At the mBEEF level, Si3GeSn2 [#156] (remark: doubtful: it includes the strain energy of another functional's geometry) shows an enthalpy of formation of 0.18 eV/atom.

According to PET-OMat-S (machine-learned potential), TiTcPdAl [#216] has a Hill-averaged shear modulus G_H of 89.14 GPa, an E_Hill of 229.6 GPa, an elastic stiffness c11 of 296.0 GPa, an elastic stiffness c12 of 122.6 GPa, an elastic stiffness c44 of 90.79 GPa and a ν_VRH of 0.288.

At the PBEsol level, scheelite-type calcium molybdate [#88] ((001) in-plane biaxial strain of -1%) shows an a-axis lattice constant of 5.158 Å, a c-axis lattice parameter of 11.40 Å, a mass per unit volume of 4.381 g/cm3, an average nearest-neighbor distance of 1.886 Å, a shortest O–X distance (X in the first shell) of 1.778 Å and a distance from O to its farthest first-shell neighbor of 1.778 Å. In experiments on unstrained CaMoO4 (powellite, I41/a), a = 5.225, c = 11.432 Å (synthetic, annealed at 1000 C) and the density is 4.34 g/cm³.

At the rMS-RPBEl level, IrN [F-43m] shows a DOS within ~0.2 eV of E_F of 0.606 states/eV per atom and a Fermi velocity averaged over the Fermi surface of 5.754 10⁵ m/s.

According to HSE06, HfSnZnN [#63] has a DOS within ~0.2 eV of E_F of 0.247 states/eV per atom.

According to r2SCAN, tetragonal dimolybdenum boride (-0.5% [001] uniaxial strain) has a DOS within ~0.2 eV of E_F of 0.653 states/eV per atom, a total energy per atom referenced to zero strain of 0.359 meV atom⁻¹ and an applied uniaxial stress (σ > 0 for tension) of -1.844 GPa.

According to MACE-MPA-0 (machine-learned potential), BaAlCuS3 [Cmcm] has a softest optical mode frequency at q = 0 (negative if unstable) of -41.67 cm⁻¹.

At the PBEsol level, Fe5In [P4/mmm] shows a c-axis lattice parameter of 8.860 Å and an average distance from the In site to its 14 nearest neighbors of 2.823 Å.